Computed values

[B3LYP-D4/C-PCM with no outer waters] aqueous [Ce(SO4)(H2O)7]²⁺, tricapped trigonal prismatic, singlet, ligand bound by 2 sulfuryl O; ligand, in any protonation state: sulfate: harmonic frequency of the highest-energy normal mode = 3826 1/cm